Calculated properties

monoclinic hafnium oxide, complex of a barium-for-hafnium substitution and hydrogen in an interstitial position, spin magnetic moments of 1 and 0 μB in charge states 0 and -1, respectively, metastable in charge state -1 | hybrid DFT (HSE06) (remark: one charge is never the lowest (negative U); the host also self-traps holes; such barriers missed their lab check, and real ones can be far lower) | E$_b$ (Marcus), hole capture, q = -1 0.00 eV
alpha-quartz silica [P3$_2$21], complex of a phosphorus-for-silicon substitution and a tin-for-silicon substitution, net magnetization 0 μB (q = +1), 1 μB (q = 0) | DD-r2SCAN (remark: one vibration describes it poorly; such barriers missed their lab check, and real ones can be far lower) | E$_b$ (Marcus), hole capture, q = 0 2.27 eV